DFT results

Crystal	Space group	System	Method	Remark	Result
hydroxylated monoclinic ZrO2(-111), with 4.5 bridging OH per nm²	-	surface O atom (bonded to H and Zr; accepting an H bond from O; 0.4 Å above the adsorbate-free surface's top heavy atom) beside intact adsorbed H2O2, coverage 0.75 per nm²	r2SCAN on r2SCAN+rVV10 geometries	at best metastable, as a reacted form is lower; a bond of the surface opens	net Bader charge of the oxygen atom in the ground state -1.28 e; net Bader charge of the core-ionized oxygen atom, core-hole charge included -0.78 e
hexagonal La<sub>2</sub>O<sub>3</sub>	P-3m1	complex of an O vacancy and Hf incorporated on the La sublattice, charge +3, on the O site with 4 La at 2.37 to 2.45 Å, atom: O with 1 Hf at 2.15 Å and 4 La at 2.64 to 2.83 Å, 2.2 Å from the defect	DFT-r2SCAN	-	net Bader charge on O in the ground state -1.41 e; shift in the QTAIM atomic charge of O from its value in the defect-free crystal 0.03 e
monoclinic HfO2	P21/c	Mg on Hf's site next to Sc on Hf's site, charge -1	DFT-r2SCAN	-	net Bader charge of one oxygen atom located 3.0 Å from the center of the defect, for the higher-valued of 2 kinds of site there -1.31 e; O QTAIM charge (single atom, 3.1 Å from the defect centre, lower-valued of 2 site types there) -1.35 e; net Bader charge of one oxygen atom located 3.1 Å from the center of the defect, for the higher-valued of 2 kinds of site there -0.77 e; Bader charge of one O atom 3.2 Å from the defect center -1.32 e; Bader charge of one O atom 3.8 Å from the defect center -1.35 e; Bader charge of one O atom 3.9 Å from the defect center -1.37 e
SiO<sub>2</sub>(101) (α-cristobalite, single SiOH: 4.9 nm⁻²)	-	surface O atom (bonded to Si, and to Mn of the adsorbate; 0.3 Å below the adsorbate-free surface's top heavy atom) beside the adsorbed product of the step O-Mn(EtCp)* + H2S → O-Mn(SH)* + EtCpH (earlier: Mn(EtCp)2 binds at O-H and loses EtCp as EtCpH), coverage 0.61 per nm²	r2SCAN on r2SCAN+rVV10 geometries	the product may have lower forms	net Bader charge of the oxygen atom in the ground state -1.52 e; net Bader charge of the core-ionized oxygen atom, core-hole charge included -0.85 e
chlorinated α-Al<sub>2</sub>O<sub>3</sub>(0001), with 5.1 terminal Cl and 5.1 bridging OH per nm²	-	surface O atom (bonded to 3 Al, and to Zr of the adsorbate; 2.4 Å below the adsorbate-free surface's top heavy atom) beside the adsorbed product of the step O-H* + Zr(NMe2)4 → O-Zr(NMe2)3* + HNMe2, coverage 0.73 per nm²	r2SCAN on r2SCAN+rVV10 geometries	the product may have lower forms	net Bader charge of the oxygen atom in the ground state -1.64 e; net Bader charge of the core-ionized oxygen atom, core-hole charge included -0.95 e
hydroxylated (001) surface of anatase TiO<sub>2</sub> with 4.7 terminal OH groups per nm²	-	surface O atom (bonded to 2 Ti, and to Hf of the adsorbate; 1.0 Å below the adsorbate-free surface's top heavy atom; one of 2 alike) beside intact adsorbed Hf(NMe2)4, coverage 0.78 per nm²	r2SCAN on r2SCAN+rVV10 geometries	the real surface's full reconstruction is left out; at best metastable, as a reacted form is lower	net Bader charge of the oxygen atom in the ground state -1.23 e; net Bader charge of the core-ionized oxygen atom, core-hole charge included -0.79 e; initial-state O 1s CLS range over like atoms (max − min) 0.23 eV
ordered Hf<sub>0.5</sub>Zr<sub>0.5</sub>O<sub>2</sub>	Pc	complex of an O vacancy and Sr incorporated on the Hf sublattice, polar orthorhombic phase, Hf and Zr in alternate (001) planes, charge 0, on the O site with 2 Hf at 2.04 to 2.13 Å and 1 Zr at 2.17 Å	DFT-r2SCAN	-	Bader charge of one O atom 4.8 Å from the defect center -1.33 e; Bader charge of one Zr atom 5.2 Å from the defect center 2.67 e